Computed values

HSE06 predicts that the (11-20) surface of In3P2Sb in P3m1 (6.5 Å film) has a calculated direct gap Eg,dir of 1.126 eV.